Simulation summary

With PBEsol ΔSCF on r²SCAN+rVV10 geometries, we obtain for a surface Ru atom (bonded to 9 Ru, and to N of the adsorbate; 0.9 Å below the adsorbate-free surface's top heavy atom) beside intact adsorbed NO on 0.25 ML O(hcp)/Ru(0001)-(2×2) (adsorbed at a surface density of 0.99 × 10¹⁴ per cm²) a BE(Ru 3d5/2) relative to the Fermi edge with single-line experimental calibration of 280.33 eV and a ΔBE(Ru 3d5/2) vs. the substrate peak of 0.34 eV.